formula  symmetry  system  method  remark  result
additional O atom in a-Ru70Ta30  -  in one cell, at the highest saddle of the easiest endless path, with nearby atoms Ru 1.99, Ru 2.03, Ru 2.04, Ta 2.16, Ta 2.65 Å away  r2SCAN  a learned potential made the glass  Bader atomic charge q(O) -1.08 e; estimated partial volume per O atom 7.5 Å^3; maximum atomic displacement in the host (occurring for Ru) 0.38 angstrom
rutile SnO2  P4_2/mnm, #136  Ga dopant on a Sn site (Ga(Sn)), charge -1, atom: O with 1 Ga at 2.01 Å and 2 Sn at 2.03 to 2.05 Å, 2.0 Å from the defect  r2SCAN  -  ground-state Bader charge of O -1.29 e; O Bader charge variation ΔQ with respect to the perfect lattice 0.00 e
hydroxylated α-Al2O3(0001) surface with 15.3 bridging OH groups per nm²  -  O atom (in Cl2HHfO; bonded to H and Hf; accepting an H bond from O) of the adsorbed product of the step O-HfCl3* + H2O → O-HfCl2(OH)* + HCl (earlier: HfCl4 binds at O-H and loses Cl as HCl), adsorption density 0.73 nm⁻²  r2SCAN on r2SCAN+rVV10 geometries  the product may have lower forms  ground-state Bader charge of O -1.29 e; Bader charge of O with the core hole (hole charge included) -0.77 e; change in adsorbate Bader electron population from the ground state to the core-hole state (overestimates electron transfer) 0.19
fluorinated bixbyite In2O3(111), with 3.4 bridging F per nm²  -  surface O atom (bonded to 4 In; 2.2 Å below the surface's top heavy atom; one of 3 alike)  r2SCAN on r2SCAN+rVV10 geometries  -  ground-state Bader charge of O -1.27 e; Bader charge of O with the core hole (hole charge included) -0.81 e
dried non-crystalline SiO2 with strained, surface-exposed Si and free OH at an areal density of 1.4 nm⁻²  -  surface O atom (bonded to Si, and to Si of the adsorbate; 0.8 Å below the adsorbate-free surface's top heavy atom) beside reacted SiCl4 (split into Cl3Si (on O) and Cl (on Si)), adsorption density 0.69 nm⁻²  r2SCAN on r2SCAN+rVV10 geometries  one small patch, and a learned potential made the glass; the surface is metastable, as it has a lower form; other products may be lower  ground-state Bader charge of O -1.61 e; Bader charge of O with the core hole (hole charge included) -0.91 e
monoclinic HfO2(-111) hydroxylated to 2.3 bridged and 2.3 terminal OH groups/nm²  -  surface O atom (bonded to Hf, and to Mo of the adsorbate; 0.7 Å above the adsorbate-free surface's top heavy atom) beside the adsorbed product of the step O-MoF5* + H2O → O-MoF4(OH)* + HF (earlier: MoF6 binds at O-H and loses F as HF), adsorption density 0.76 nm⁻²  r2SCAN on r2SCAN+rVV10 geometries  the product may have lower forms; less sure, as electrons probably drifted into a level that the hole pulls down  Bader charge of O with the core hole (hole charge included) -0.58 e
cubic Y2O3  Ia-3  Sb on Y's site, charge -2, on the Y site with 6 O at 2.25 to 2.33 Å  r2SCAN  -  Bader effective charge of an individual O atom at a distance of 3.4 Å from the defect center -1.42 e; Y Bader charge averaged over 3 atoms located 3.6 Å from the center of the defect 2.19 e; Bader effective charge of an individual O atom at a distance of 3.7 Å from the defect center -1.47 e; Bader effective charge of an individual Y atom at a distance of 3.7 Å from the defect center 2.20 e; Bader effective charge of an individual O atom at a distance of 3.9 Å from the defect center -1.47 e; Bader effective charge of an individual Y atom at a distance of 4.1 Å from the defect center 2.20 e
zincite (ZnO)  -  Na dopant on a Zn site (Na(Zn)), charge -1, atom: O with 3 Zn at 1.91 to 1.92 Å and 1 Na at 2.18 Å, 2.2 Å from the defect  r2SCAN  -  ground-state Bader charge of O -1.29 e; O Bader charge variation ΔQ with respect to the perfect lattice -0.02 e